Computed values

compound & symmetry & case & functional & remark & result \\
\hline
the gas-phase reaction [Pb(NH2)2]2 → 2 Pb(NH2)2 & - & - & ωB97M-V//PBE0-D3(BJ) & not checked against measurements & Δ_dissH(298 K) 147.0 kJ mol⁻¹; G(products) − G(reactants) at 298 K and 1 bar 89 kJ mol⁻¹; G(products) − G(reactants) at 500 K and 1 bar 47 kJ mol⁻¹; G(products) − G(reactants) at 700 K and 1 bar 5 kJ mol⁻¹ \\
parallel bilayer of InSe with its upper layer shifted 1/6 of the cell's long diagonal from AbbA AbbA stacking & - & under a vertical pressure of 1 GPa, sites lettered from the bottom, anions in capitals, AbbA BccB is at 1/3 & r²SCAN+rVV10 & not checked against measurements & energy (enthalpy) relative to AbbA BccB stacking 90.79 meV per unit cell; d_int (distance between the layers' facing atomic planes) 3.336 Å; electrostatic potential jump from the vacuum below to the vacuum above 0.9 mV \\
gas-phase reaction ZnH(tBu) → ZnH2 + Me2C=CH2 & - & - & PBE0-D3(BJ) & - & absolute value of the TS imaginary frequency 925 cm⁻¹; TS C-H bond distance (cleaving bond) 1.633 Å; TS Zn-C bond distance (cleaving bond) 2.087 Å; Zn···H separation in the TS structure for the nascent bond 1.668 Å \\
reaction Co(Me-amd)* + H* → Co* + HMe-amd* on Al/Co-terminated CoAl(110) & - & HMe-amd: N,N'-dimethylacetamidine, Me-amd: N,N'-dimethylacetamidinate & optB88-vdW//rev-vdW-DF2 & the same calculation in rev-vdW-DF2 missed its lab check; the program warned about an electronic state & barrier height from the separately adsorbed reactants 1.41 eV \\
one Al atom on a free-standing octahedral (1T) SnS₂ monolayer missing one S atom from its upper face & - & - & RPBE on r²SCAN+rVV10 geometries & the same calculation in r2SCAN+rVV10 missed its lab check; a site away from the opening is lower & −ΔE_ads at the most stable site, relative to the free atom 4.58 eV; energy relative to an adatom on the pristine sheet at its deepest site -1.39 eV \\
gaseous TiOCl⁻ & - & triplet, anion of: chlorooxotitanium & ωB97M-V//ωB97X-D3(BJ) & the singlet is spin-contaminated, so the true gap is probably about twice this & singlet–triplet splitting ΔEST (singlet minus triplet, no ZPE) 0.12 eV \\
W(110) (clean surface) & - & WCl5 adsorbed on a full inhibitor layer of (dimethylamino)trimethylsilane (bound by SiMe3(NMe2) → SiC5H14N* + ½ H2; 2.0 per nm²), 1.48 nm² of surface per supercell & rev-vdW-DF2//r²SCAN+rVV10 & not checked against measurements; the inhibitors move aside, over an unknown barrier & E_ads of the molecule (negative = bound) -4.65 eV \\
bond scission in a free SeO(OH)₂ molecule to form SeO(OH) and OH & - & - & B2GP-PLYP-D3(BJ)//ωB97X-D3(BJ) & not checked against measurements & bond strength (BDE, 0 K) 2.80 eV \\
Ge–Si bond cleavage in GeH₂(SiH₃)-SiH₃ (a cluster model of SiGe) by HF together with H₃O⁺ in aqueous solution & - & 1 M pre-complexed etchant, +3 explicit H2O, direct reaction, no adduct formed & ωB97M-V/SMD//B3LYP-D4 & this method missed its lab check; ωB97M-V's barriers for Ge and SiGe are far above those from measured etch rates & gas-phase electronic contribution to ΔG‡ at 25 °C 239.3 kJ mol⁻¹; continuum solvation contribution to ΔG‡ at 25 °C -61.1 kJ mol⁻¹; vibrational zero-point term in the activation Gibbs energy at T = 25 °C 8.7 kJ mol⁻¹; thermal enthalpy part of the Gibbs energy barrier at 25 °C 0.8 kJ mol⁻¹; −TΔ‡S (25 °C) 51.4 kJ mol⁻¹ \\
near-interfacial silicon vacancy in a SiO₂/Si₀.₇₅Ge₀.₂₅ heterostructure ((110) orientation, Si₀.₇₅Ge₀.₂₅ strained in plane to match silicon) & - & z = 4.5 Å into Si₀.₇₅Ge₀.₂₅, with z = 0 at interface 2, site surrounded by 1 Ge and 3 Si nearest neighbours & TASK & one site in one model; a broken-symmetry spin state; the same calculation in HSE06 missed its lab check & U_eff = E(q+1) + E(q−1) − 2E(q) at q = 0 0.75 eV \\
amorphous phase of In-Ga-Zn-O with 1:2:1 cation stoichiometry & - & O atom (bonded to 1 In and 3 Zn; 2.96 Å from the defect) at interstitial H (charge -1; as a hydroxyl; nearest metals Ga at 2.4 Å, Zn at 2.5 Å, Zn at 2.5 Å, In at 2.6 Å and Ga at 2.8 Å) & HSE06 on r²SCAN geometries & such values missed their lab check; a learned potential made the glass; metals trap two of the electrons, and in HSE06 such forms are almost never as stable as charge +1 & NQCC C_Q for ¹⁷O 1.03 MHz \\
Ge-doped tetragonal Hf₀.₅Zr₀.₅O₂ (P42/nmc) with 25% of the cation sites substituted & - & relaxed lattice parameters and positions (zero stress), one Hf₁₂Zr₁₂Ge₈O₆₄ SQS, no configurational averaging & r²SCAN & not checked against measurements; the tetragonal cell is distorted, and is tetragonal only on average & shortest edge length of the pseudo-cubic unit cell 4.971 Å; second-longest pseudocubic lattice parameter 5.026 Å; longest cell edge in the pseudocubic setting 5.303 Å \\
reaction Ni(dmap)2(g) + 1/2 Si2Cl6(g) → NiSi(s) + CH3N(CH3)CH2C(CH3)O(g) + CH3NCH2(g) + 3/2 C2H2(g) + 3 HCl(g) + H2O(g) & - & dmap: 1-dimethylamino-2-propoxide & CCSD(T) with measured sublimation enthalpies and rev-vdW-DF2's formation energy of the solid & - & ΔH_rxn(298 K) 6.20 eV \\
free-standing HfO₂ slab (parent phase: polar orthorhombic Pca21, orientation: (101), cation layers: 8) & - & polar axis ∥ c, 1×2 cell (73 Å²), OH⁻ adsorption on the (+) face and H⁺ adsorption on the (−) face, 3 each per cell & r²SCAN+rVV10 & not checked against measurements & bulk energy difference ΔE, parent phase minus monoclinic (P21/c) phase 44.8 meV per cation \\
β-Si₃N₄(0001) with 6.0 × 10¹⁴ NH₂/cm² and 6.0 × 10¹⁴ NH/cm² & - & etch step (*N)2(*NH)SiBr + HF(g) + H2O(g) → (*N)2(*NH)SiF + HBr(g) + H2O(g) (HF replacing Br, with H2O as the proton's relay), simulation box with 1.50 nm² in-plane area & r²SCAN+rVV10 & the saddle covers only part of the step & Si-F distance at the transition state (a bond that the reaction forms) 2.84 Å; O-H distance at the transition state (a bond that the reaction forms) 1.48 Å; Br-H distance at the transition state (a bond that the reaction forms) 2.10 Å; fluorine–hydrogen separation in the transition state for the bond that breaks 0.99 Å; oxygen–hydrogen separation in the transition state for the bond that breaks 1.00 Å; silicon–bromine separation in the transition state for the bond that breaks 4.39 Å \\
otherwise H-saturated Si(001)(2×1) & - & reaction Si2H6(g) → SiH3* + SiH3* (dissociative adsorption; SiH3 goes to the Si atom and SiH3 to the Ge atom) at the two atoms of one dimer (bare Si and bare Ge), slab model with a 2.36 nm² lateral cell & transition-state theory on HSE06-D3(BJ)//r²SCAN+rVV10 & r2SCAN+rVV10 missed its lab check on barriers & log10 k_ads→TS (k in s⁻¹) at 800 °C 9.2; log10 k_ads→TS (k in s⁻¹) at 1000 °C 9.7 \\
interstitial molecular N₂ in amorphous In-Ga-Zn-O with In:Ga:Zn of 1:4:1 & - & site: beside a void, form at q = 0: N₂ molecule, metal bonds: Zn at 2.44 Å on the first N, none on the second N, EC − EF = 0 eV, reference: N₂(g) & DD-PBE0 & a learned potential made the glass; not checked against measurements; without dispersion; one site in one model & E_f (q = 0) 1.08 eV \\
Ti & P6₃/mmc, No. 194 & Al diffusion by exchange with a vacancy, replacing titanium, with a titanium-site vacancy as its partner & r²SCAN & not checked against measurements & migration energy in the (001) plane 0.97 eV; upper bound on the 3D migration barrier 1.17 eV; highest saddle-point energy for solute jumps, relative to the most stable solute–vacancy pair 0.97 eV; binding energy of the solute–vacancy pair (positive values mean binding) 0.02 eV \\
La₃Ni₄Si₄ & Immm, No. 71 & r2SCAN-relaxed structure, a < b < c & HSE06 & - & a-axis ρ₀λ figure of merit in the constant-mean-free-path approximation 12.9 ×10⁻¹⁶ Ω m²; resistivity–mean free path product for transport along b, constant-λ approximation 14.7 ×10⁻¹⁶ Ω m²; resistivity–mean free path product for transport along c, constant-λ approximation 27.9 ×10⁻¹⁶ Ω m²; ρλ product (constant mean free path, from the direction-averaged conductivity) 16.5 ×10⁻¹⁶ Ω m² \\
GaN (P63mc) with Ge on 2.78% of the Ga sites (1.2×10²¹ cm⁻³) & - & periodic array of neutral dopants, at the undoped r2SCAN lattice, no spin-orbit coupling & LAK on r²SCAN geometries & the same calculation in HSE06 missed its lab check & Burstein–Moss shift of the undoped host at the same electron concentration in the rigid-band approximation 1.488 eV; m*e,opt of the undoped host in the RBA at matched carrier density 0.460 m_e; unscreened plasma energy of the undoped host in the rigid-band approximation at the same electron concentration 1.91 eV \\
hydroxylated wurtzite ZnO(0001) (5.6 bridging OH/nm²) & - & surface Zn atom (bonded to 3 O, and to Cl of the adsorbate; 1.3 Å below the adsorbate-free surface's top heavy atom) beside reacted SiMe3Cl (split into C3H9Si (on O) and Cl (on Zn)), coverage 0.92 × 10¹⁴ cm⁻² & HSE06 ΔSCF on r²SCAN+rVV10 geometries & its lab check passed, but had no case like this; the slab has an unscreened polarization field; the slab's own field lowers the top's lines by roughly 0.2 eV against the substrate's; other products may be lower & Zn 2p3/2 binding energy shift relative to the substrate peak 0.41 eV \\
Rh self-diffusion along the coincidence interface of Rh(111) with N-terminated WC-type TaN(0001) & - & matched at 16:13 surface cells, rotated by 13.9°, TaN strained by 1.5% and 1.5% & RPBE & the same calculation in r2SCAN missed its lab check; an idealized interface & rhodium vacancy formation energy 0.13 eV; rhodium self-interstitial formation energy 4.09 eV \\
model 2 of the SiO₂/Si(110) interface & - & Si dangling bond (backed by three Si, a centre of the Pb family) near the interface, distance from interface 1 into the Si: 1.2 Å & HSE06 & one site in one model & total spin moment in charge state 0 1 μ_B; nearest-neighbor distance of the Si atom, to Si, charge state 0 2.357 Å; IAO atomic charge of Si for the defect in charge state 0 -0.11 e; maximum Hirshfeld spin moment on a single atom (Si), charge state 0 0.56 μ_B \\
amorphous-phase In₂O₃ & - & O atom (bonded to 4 In; 3.58 Å from the defect) at interstitial H (charge -1; as H on metal; nearest metals In at 1.9 Å, In at 2.0 Å, In at 2.9 Å, In at 3.1 Å and In at 3.1 Å) & r²SCAN & not checked against measurements; a learned potential made the glass; usually not the lowest form at this charge; without the cell's charged background, about 0.2 eV higher per unit of positive charge; with the core hole its sign may differ & O 1s binding energy shift without final-state effects, relative to the O average in the defect-free film 0.16 eV; ΔEB(O 1s, initial state) with respect to the same site in the defect-free cell -0.29 eV \\
slab of hexagonal wurtzite AlN(0001) in contact on both sides with the (0001) surface of short-circuited ruthenium electrodes & - & 10 cation planes thick, hcp Ru strained to fit the film, abrupt single-domain model, at the interface that the polarization points toward & r²SCAN+rVV10 & not checked against measurements & interfacial Al–Ru contact density (Al in the film, Ru in the electrode) 24.0 per nm²; minimum distance between Al in the film and Ru in the electrode 2.66 Å; average Al–Ru contact length (Al in the film, Ru in the electrode) 2.85 Å \\
surface reaction Ta(NH₂)Br₄(ads) → Ta(HBr)(NH)Br₃(ads) on N-terminated ε-TaN(101̄1) & - & - & harmonic transition-state theory on rev-vdW-DF2 & this method missed its lab check on barriers; only an estimate, as no saddle converged; a reactant or product has no intact minimum & log10 of the reverse rate constant in s⁻¹ at 300 °C 8.9 \\
amorphous SiO_x (x = 1.5) in a supercell of composition Si₄₄O₆₆ & - & reaction Si-O + H2O → Si-OH + H-O of one molecule with one Si-O bond, at one typical 1.64 Å bond of the attacked SiO4 unit, leaving O shared by 2 Si with a bond angle of 124°, molecule adjacent prior to reaction & r²SCAN+rVV10 & the glass is a bond-switching model & r(Si_attacked–O_leaving) 1.64 Å; Si–O distance (attacked atom to the molecule's O) 4.45 Å; internuclear distance r from the transferred H to the O of the attacking molecule 0.97 Å; r(leaving O···transferred H) 5.40 Å \\
O-deficient site (V_O) with added F close to the a-SiO₂/a-InGaZnO₄ interface & - & distance from interface 1 into the amorphous SiO₂: 0.3 Å & HSE06 & one site in one model; a nearby site is lower; a lower state of another sort isn't counted; includes a wider rearrangement of the stack; not checked against measurements & Eb(F) referenced to F interstitial 3.8 Å inside a-SiO₂, bound > 0, EF = EV of a-InGaZnO₄ 1.94 eV \\
interstitial H in amorphous In-Ga-Zn oxide (In:Ga:Zn = 5:1:6) & - & charge -1, with H bonded to Zn at 1.58 Å, In at 1.86 Å, and 2.49 Å from the nearest O & r²SCAN & a learned potential made the glass; this method's wavenumbers just missed their lab check & highest harmonic wavenumber of H 1817 cm⁻¹; net Bader charge of H -0.39 e \\
the reaction Mo((CH3)3CN)2(N(CH3)2)2* → Mo((CH3)3CN)(N(CH3)2)2* + (CH3)3CN* on Mo(110) precovered with 1.7 N(CH3)2 per nm² & - & 1.75 nm² cell & optB88-vdW//rev-vdW-DF2 & the same calculation in rev-vdW-DF2 missed its lab check on clean surfaces' barriers & activation energy from the adsorbed reactant 0.25 eV; transition-state energy relative to the gas-phase reactant -4.00 eV; TS energy shift, covered minus clean surface, gas-referenced 0.25 eV \\
bare TiN(100) & - & inhibitor layer of (dimethylamino)trimethylsilane (bound by SiMe3(NMe2) → SiC5H14N* + ½ H2), 1.78 nm² cell & rev-vdW-DF2//r²SCAN+rVV10 & r2SCAN+rVV10 missed its lab check on layers' densities and losses; its electronic state is in doubt; this layer may not form & full-layer coverage, until sites run out or further molecules gain over 0.5 eV less than the first 2.2 molecules per nm² \\
Si(100)-(2×1) surface with every surface dimer terminated by one H per atom & - & etch step (*Si)2(*SiH)SiH + H(g) → (*Si)(*SiH)SiH2 + *Si• (H• breaking the Si-Si back bond), periodic surface cell, 1.18 nm² in area & RPBE//r²SCAN+rVV10 & not checked against measurements & ΔE_rxn (separated reactants → product) -0.85 eV \\